tetragonal Sc<sub>4</sub>GeSe<sub>3</sub> (I4/mmm) by r2SCAN -> real permittivity ε′ at 633 nm 5.0, optical dielectric constant (imaginary part, 633 nm) 8.4
Ca2MgSn8 (P4/mmm) by r2SCAN -> real permittivity ε′ at 633 nm -26, optical dielectric constant (imaginary part, 633 nm) 21
monoclinic Sn<sub>2</sub>In<sub>3</sub>Sr<sub>2</sub> (C2/m) by r2SCAN -> real permittivity ε′ at 633 nm -9.6, optical dielectric constant (imaginary part, 633 nm) 23
hexagonal ZrHfCSe (P6<sub>3</sub>mc) by r2SCAN -> real permittivity ε′ at 633 nm -1.9, optical dielectric constant (imaginary part, 633 nm) 12